Calculated properties

When w-aluminum nitride(11-20) (t_film = 7.8 Å) is calculated with MACE-MPA-0 (machine-learned potential), the γ_surf is 2.13 J/m^2.
We ran PET-OMAD-S (machine-learned potential) on θ-CuAl2(100) (t_film = 11.9 Å) and found that its γ_surf is 1.47 J/m^2.
When HgCdTe2(11-20) in P3m1 (t_film = 11.7 Å) is calculated with PW91 (remark: doubtful: it includes the strain energy of another functional's geometry), the γ_surf is 0.13 J/m^2.
We ran GGA-PBEsol on the (001) face of barium cuprate (BaCuO2) in Cmcm (t_film = 6.0 Å) and found that its γ_surf is 0.81 J/m^2.
We ran PET-OMat-S (machine-learned potential) on Fe4Cr(100) in C2/m (t_film = 17.2 Å) and found that its γ_surf is 2.76 J/m^2.
When AlInAsSb(11-20) in R3m (t_film = 6.5 Å) is calculated with GGA-PBE, the γ_surf is 0.41 J/m^2.
We ran GGA-PBE on the (11-20) surface of AlBN2 in P3m1 (5.7 Å film) (remark: doubtful: it includes the strain energy of another functional's geometry) and found that its γ_surf is 0.66 J/m^2.
When Sn3CGe2(11-20) in P3m1 (t_film = 4.1 Å) is calculated with r²SCAN, the γ_surf is 0.52 J/m^2.
When Al3PAsSb(11-20) in P3m1 (t_film = 8.2 Å) is calculated with GGA-PBE, the γ_surf is 0.58 J/m^2.
We ran AM05 on FeCo(010) in P21/m (t_film = 7.9 Å) (remark: doubtful: it includes the strain energy of another functional's geometry) and found that its γ_surf is 2.88 J/m^2.
We ran LDA on the (010) face of lautite (CuAsS) (t_film = 3.8 Å) (remark: doubtful: it includes the strain energy of another functional's geometry) and found that its γ_surf is 0.63 J/m^2.
When the (001) face of niobium disulphide (NbS2) in P42/mnm (t_film = 9.9 Å) is calculated with PET-OMAD-S (machine-learned potential), the γ_surf is 0.96 J/m^2.